Task: estimate the PET-OMat-S (machine-learned potential) result for InAl5 (Pmmm, orthorhombic) (remark: doubtful: it relaxed to a cell whose proportions differ from the given one's by over 8%).
Answer: shear modulus (Hill average) 14.86 GPa, Young's modulus (Hill average) 40.95 GPa, Poisson's ratio (Hill average) 0.378, longitudinal speed of sound in a polycrystal 4.519 km/s, transverse speed of sound in a polycrystal 2.002 km/s and elastic Debye temperature 253.7 K

Q: What does PET-OMat-S (machine-learned potential) give for CsRbSe (P42/mmc, tetragonal)?
A: The shear modulus (Hill average) is 5.09 GPa, the Young's modulus (Hill average) is 13.46 GPa, the elastic constant C11 is 19.32 GPa, the elastic constant C12 is 10.90 GPa, the elastic constant C13 is 7.60 GPa and the elastic constant C33 is 22.78 GPa.

Q: What does PET-OMat-S (machine-learned potential) give for AgHgBi2As2 (Pm, monoclinic)?
A: The shear modulus (Hill average) is 7.42 GPa, the Young's modulus (Hill average) is 20.79 GPa, the Poisson's ratio (Hill average) is 0.402, the longitudinal speed of sound in a polycrystal is 2.244 km/s, the transverse speed of sound in a polycrystal is 0.909 km/s and the elastic Debye temperature is 102.1 K.

Task: estimate the PET-MAD-S 1.6 (machine-learned potential) result for Pd9Cd2In (P-3m1, trigonal).
Answer: shear modulus (Hill average) 37.60 GPa, Young's modulus (Hill average) 103.5 GPa, highest zone-centre vibration of the computed cell 199.8 cm⁻¹, energy of mixing from Pd3In and Pd3Cd in the Pm-3m structure -0.589 meV/atom, Poisson's ratio (Hill average) 0.377 and longitudinal speed of sound in a polycrystal 4.099 km/s

Task: estimate the SevenNet-0 (machine-learned potential) result for ReIn (P6/mmm, hexagonal).
Answer: shear modulus (Hill average) 13.51 GPa, Young's modulus (Hill average) 39.23 GPa, elastic constant C11 170.7 GPa, elastic constant C12 163.1 GPa, elastic constant C13 93.70 GPa and elastic constant C33 185.3 GPa

Q: What does MACE-MPA-0 (machine-learned potential) give for Cu5Sn2 (P4/mmm, tetragonal)?
A: The shear modulus (Hill average) is 24.80 GPa, the Young's modulus (Hill average) is 68.49 GPa, the elastic constant C11 is 104.2 GPa, the elastic constant C12 is 90.04 GPa, the elastic constant C13 is 86.00 GPa and the elastic constant C33 is 135.8 GPa.

Task: estimate the SevenNet-0 (machine-learned potential) result for Ca2Zr3O8 (C2/m, monoclinic).
Answer: shear modulus (Hill average) 42.32 GPa, Young's modulus (Hill average) 111.9 GPa, Poisson's ratio (Hill average) 0.322, longitudinal speed of sound in a polycrystal 6.213 km/s, transverse speed of sound in a polycrystal 3.184 km/s and elastic Debye temperature 433.1 K

Task: estimate the MACE-MPA-0 (machine-learned potential) result for Ru2PtNi (P4mm, tetragonal).
Answer: shear modulus (Hill average) 126.5 GPa, Young's modulus (Hill average) 320.5 GPa, elastic constant C11 442.6 GPa, elastic constant C12 107.6 GPa, elastic constant C13 165.9 GPa and elastic constant C33 309.8 GPa

Task: estimate the PET-OMAD-S (machine-learned potential) result for CsScSe2 (C2/c).
Answer: shear modulus (Hill average) 5.31 GPa, Young's modulus (Hill average) 13.70 GPa, Poisson's ratio (Hill average) 0.290, longitudinal speed of sound in a polycrystal 2.198 km/s, transverse speed of sound in a polycrystal 1.195 km/s and elastic Debye temperature 118.6 K

Task: estimate the DFT (PBEsol) result for K2SrOsO6 (Fm-3m, cubic).
Answer: shear modulus (Hill average) 32.82 GPa, Young's modulus (Hill average) 86.63 GPa, elastic constant C11 182.9 GPa, elastic constant C12 28.84 GPa, elastic constant C44 16.96 GPa and Poisson's ratio (Hill average) 0.320

Q: What does EAM (force field) give for Ta2NiAl3 (R-3m) (remark: doubtful: it relaxed to a cell whose proportions differ from the given one's by over 8%)?
A: The shear modulus (Hill average) is 36.17 GPa, the Young's modulus (Hill average) is 98.85 GPa, the elastic constant C11 is 167.7 GPa, the elastic constant C12 is 96.98 GPa, the elastic constant C13 is 97.31 GPa and the elastic constant C33 is 194.0 GPa.

Task: estimate the PET-OMAD-S (machine-learned potential) result for BaFe2P2 (I4/mmm).
Answer: shear modulus (Hill average) 54.01 GPa, Young's modulus (Hill average) 131.8 GPa, elastic constant C11 183.2 GPa, elastic constant C12 61.34 GPa, elastic constant C13 45.06 GPa and elastic constant C33 88.10 GPa

Task: estimate the PET-OMat-S (machine-learned potential) result for ordered Sn0.25Ge0.75S0.5Se0.5 (R3m, rhombohedral).
Answer: shear modulus (Hill average) 19.37 GPa, Young's modulus (Hill average) 48.88 GPa, elastic constant C11 77.28 GPa, elastic constant C12 21.77 GPa, elastic constant C13 26.10 GPa and elastic constant C33 32.44 GPa

Task: estimate the PET-MAD-S 1.6 (machine-learned potential) result for HfNb2VC4 (I4/mmm, tetragonal).
Answer: shear modulus (Hill average) 170.1 GPa, Young's modulus (Hill average) 418.5 GPa, elastic constant C11 576.8 GPa, elastic constant C12 105.1 GPa, elastic constant C13 90.26 GPa and elastic constant C33 598.5 GPa

Q: What does PET-OMat-S (machine-learned potential) give for HfNbTa2C4 (P2/m, monoclinic)?
A: The shear modulus (Hill average) is 182.8 GPa, the Young's modulus (Hill average) is 451.6 GPa, the Poisson's ratio (Hill average) is 0.235, the longitudinal speed of sound in a polycrystal is 6.569 km/s, the transverse speed of sound in a polycrystal is 3.866 km/s and the elastic Debye temperature is 564.1 K.

Task: estimate the hybrid DFT (HSE06) result for Al2Ga3N3O3 (Pmm2).
Answer: shear modulus (Hill average) 57.68 GPa, Young's modulus (Hill average) 150.2 GPa, highest zone-centre vibration of the computed cell 899.8 cm⁻¹, energy of mixing from Al5N3O3 and Ga5N3O3 in the Pmm2 structure 23.43 meV/atom, Poisson's ratio (Hill average) 0.302 and longitudinal speed of sound in a polycrystal 6.756 km/s

Q: What does DFT-LDA give for ordered Ba2AsBr0.5I0.5 (R-3m, rhombohedral)?
A: The shear modulus (Hill average) is 17.27 GPa, the Young's modulus (Hill average) is 44.15 GPa, the elastic constant C11 is 59.70 GPa, the elastic constant C12 is 19.34 GPa and the elastic constant C13 is 25.00 GPa.

Q: What does PET-OMat-S (machine-learned potential) give for ordered HgSe0.125Te0.875 (P3m1, trigonal)?
A: The shear modulus (Hill average) is 12.54 GPa, the Young's modulus (Hill average) is 33.27 GPa, the elastic constant C11 is 49.72 GPa, the elastic constant C12 is 26.37 GPa, the elastic constant C13 is 19.82 GPa and the elastic constant C33 is 57.14 GPa.

Task: estimate the rigid-ion Morse (force field) result for Sr3Ti2ZrO9 (P-3m1).
Answer: shear modulus (Hill average) 92.39 GPa, Young's modulus (Hill average) 234.7 GPa, elastic constant C11 297.7 GPa, elastic constant C12 110.1 GPa, elastic constant C13 102.3 GPa and elastic constant C33 307.2 GPa

Task: estimate the SevenNet-0 (machine-learned potential) result for Co2B (C2/m).
Answer: shear modulus (Hill average) 101.9 GPa, Young's modulus (Hill average) 270.4 GPa, Poisson's ratio (Hill average) 0.327, longitudinal speed of sound in a polycrystal 6.976 km/s, transverse speed of sound in a polycrystal 3.536 km/s and elastic Debye temperature 572.8 K

Task: estimate the SevenNet-l3i5 (machine-learned potential) result for Rb2Li2ThO4 (C2/m, monoclinic).
Answer: shear modulus (Hill average) 19.13 GPa, Young's modulus (Hill average) 50.83 GPa, Poisson's ratio (Hill average) 0.329, longitudinal speed of sound in a polycrystal 3.854 km/s, transverse speed of sound in a polycrystal 1.946 km/s and elastic Debye temperature 249.9 K

Task: estimate the SevenNet-0 (machine-learned potential) result for Ti3TaNi2 (Fmm2, orthorhombic).
Answer: shear modulus (Hill average) 33.66 GPa, Young's modulus (Hill average) 94.14 GPa, Poisson's ratio (Hill average) 0.398, longitudinal speed of sound in a polycrystal 4.944 km/s, transverse speed of sound in a polycrystal 2.033 km/s and elastic Debye temperature 277.6 K

Q: What does MACE-MPA-0 (machine-learned potential) give for Ba3GeO (Pm-3m, cubic)?
A: The shear modulus (Hill average) is 21.99 GPa, the Young's modulus (Hill average) is 55.99 GPa, the elastic constant C11 is 78.58 GPa, the elastic constant C12 is 22.39 GPa, the elastic constant C44 is 18.65 GPa and the Poisson's ratio (Hill average) is 0.273.

Task: estimate the DFT (PBEsol) result for Cs2ScLuS4 (P-3m1, trigonal).
Answer: shear modulus (Hill average) 29.79 GPa, Young's modulus (Hill average) 74.31 GPa, elastic constant C11 85.70 GPa, elastic constant C12 28.78 GPa and elastic constant C13 27.20 GPa

Task: estimate the SevenNet-l3i5 (machine-learned potential) result for Rb2LaBiS4 (P2/m, monoclinic).
Answer: shear modulus (Hill average) 19.36 GPa, Young's modulus (Hill average) 49.43 GPa, Poisson's ratio (Hill average) 0.276, longitudinal speed of sound in a polycrystal 3.756 km/s, transverse speed of sound in a polycrystal 2.088 km/s and elastic Debye temperature 222.2 K

Q: What does PET-OMat-S (machine-learned potential) give for Nb3ZrTi2N6 (P4/mmm, tetragonal)?
A: The shear modulus (Hill average) is 116.1 GPa, the Young's modulus (Hill average) is 302.9 GPa, the elastic constant C11 is 422.7 GPa, the elastic constant C12 is 243.1 GPa, the elastic constant C13 is 128.3 GPa and the elastic constant C33 is 485.5 GPa.

Q: What does MACE-MPA-0+D3(BJ) (machine-learned potential) give for K2TlInO4 (P2/m, monoclinic)?
A: The shear modulus (Hill average) is 39.40 GPa, the Young's modulus (Hill average) is 101.7 GPa, the Poisson's ratio (Hill average) is 0.291, the longitudinal speed of sound in a polycrystal is 4.617 km/s, the transverse speed of sound in a polycrystal is 2.507 km/s and the elastic Debye temperature is 335.6 K.

Task: estimate the PET-OMat-S+D3(BJ) (machine-learned potential) result for BiInS3 (Cmc21, orthorhombic).
Answer: shear modulus (Hill average) 9.68 GPa, Young's modulus (Hill average) 26.54 GPa and Poisson's ratio (Hill average) 0.370

Task: estimate the WC result for Sr2CdO2Br2 (C2/m, monoclinic).
Answer: shear modulus (Hill average) 18.31 GPa, Young's modulus (Hill average) 48.50 GPa, Poisson's ratio (Hill average) 0.324, longitudinal speed of sound in a polycrystal 3.748 km/s and transverse speed of sound in a polycrystal 1.912 km/s

Task: estimate the PET-MAD-S 1.6 (machine-learned potential) result for VIr2Zn (P4/mmm, tetragonal).
Answer: shear modulus (Hill average) 87.00 GPa, Young's modulus (Hill average) 231.4 GPa, elastic constant C11 341.7 GPa, elastic constant C12 172.4 GPa, elastic constant C13 191.8 GPa and elastic constant C33 259.4 GPa

Task: estimate the PET-OMat-S+D3(BJ) (machine-learned potential) result for ordered Mg0.5Cd0.25Zn0.25O (P-4m2, tetragonal).
Answer: shear modulus (Hill average) 35.13 GPa, Young's modulus (Hill average) 95.77 GPa, elastic constant C11 183.5 GPa, elastic constant C12 61.75 GPa, elastic constant C13 105.5 GPa and elastic constant C33 137.8 GPa

Q: What does PET-OMAD-S (machine-learned potential) give for BaCdCuAs2 (I-4m2, tetragonal)?
A: The shear modulus (Hill average) is 23.11 GPa, the Young's modulus (Hill average) is 60.98 GPa, the elastic constant C11 is 97.77 GPa, the elastic constant C12 is 32.58 GPa, the elastic constant C13 is 43.45 GPa and the elastic constant C33 is 72.92 GPa.